{"compound": "SnNiRhLaAs", "space_group": "P4/nmm", "method": "r2SCAN+rVV10", "density of states within about 0.2 eV of the Fermi level [states/eV per atom]": 0.566}
{"compound": "Hf2VTe6", "space_group": "P-1", "system": "Cr substituting for V, 1 in 4", "method": "rVV10", "lattice constant a [Å]": 3.917, "lattice constant b [Å]": 8.306, "lattice constant c [Å]": 9.072, "mean distance from the doped site to its 6 nearest neighbours [Å]": 2.788, "change in volume per atom [%]": 0.093}